Computed values

The (111) surface of Y₃Al (Pm3̄m, #221) (8.2-Å-thick slab) was studied in r²SCAN+rVV10 (remark: doubtful: it includes the strain energy of another functional's geometry), where its surface energy per unit area equals 1.18 J m-2.
Within DFT (PBEsol), the (100) surface of Sc₄Ga₂O (I4/mmm, #139) (10.4-Å-thick slab) is found to have a surface energy per unit area of 1.46 J m-2.
Within hybrid DFT (HSE06), the (112̄0) surface of TiCrC (R3m, #160) (10.3-Å-thick slab) (remark: doubtful: it includes the strain energy of another functional's geometry) is found to have a surface energy per unit area of 2.83 J m-2.
The (110) surface of Ti₅Nb (Amm2, #38) (7.8-Å-thick slab) was studied in r²SCAN+SOC (remark: doubtful: it includes the strain energy of another functional's geometry), where its surface energy per unit area equals 2.06 J m-2.
The (100) surface of Hf₂IrCo₂ (P4/mbm, #127) (9.9-Å-thick slab) was studied in DFT-LDA (remark: doubtful: it includes the strain energy of another functional's geometry), where its surface energy per unit area equals 3.03 J m-2.
Within SCAN+rVV10, the (100) surface of SrSnS₂F (P4/nmm, #129) (3.9-Å-thick slab) (remark: doubtful: it includes the strain energy of another functional's geometry) is found to have a surface energy per unit area of 0.58 J m-2.
The (001) surface of CrIr₄ (I4/m, #87) (9.4-Å-thick slab) was studied in MACE-MPA-0 (machine-learned potential), where its surface energy per unit area equals 2.65 J m-2.
Within DFT (r2SCAN), the (010) surface of Zr₂Ru₃PdSi₃ (Amm2, #38) (21.7-Å-thick slab) is found to have a surface energy per unit area of 2.37 J m-2.
Within r²SCAN+D3(BJ), the (100) surface of SrMgZn₂F₈ (Cmmm, #65) (10.1-Å-thick slab) is found to have a surface energy per unit area of 0.80 J m-2.
The (001) surface of FeNi₂ (Cmcm, #63) (8.7-Å-thick slab) was studied in DFT (r2SCAN), where its surface energy per unit area equals 2.52 J m-2.
Within DFT (r2SCAN), the (100) surface of ordered Zr₀.₅Ti₀.₅Si₂ (Pmma, #51) (5.4-Å-thick slab) is found to have a surface energy per unit area of 1.73 J m-2.
Within vdW-DF-C09, the (101̄0) surface of LaYP₂ (R3̄m, #166) (10.6-Å-thick slab) (remark: doubtful: it includes the strain energy of another functional's geometry) is found to have a surface energy per unit area of 1.91 J m-2.